Calculated properties

orthorhombic ordered SnS$_{0.5}$Se$_{0.5}$ (Pmm2), (001) plane strained biaxially by -1%; r²SCAN+SOC; elastic strain energy 1.691 meV atom⁻¹; average in-plane stress (σ$_{xx}$ + σ$_{yy}$)/2 (tensile > 0) -1.006 GPa